Simulation summary

We ran r2SCAN+rVV10 on Nb₃S₃Se (P2₁/m, no. 11) and found that its formation energy is -1.3 eV/atom.
We ran r2SCAN+rVV10 on B₆CsHf₁₂S₂₄Sc₁₆ (P6̄m2, no. 187) and found that its elongation of the equilibrium shape is 1, its share of the equilibrium shape on its main form of face is 64 % and its sphericity of the equilibrium shape is 0.69.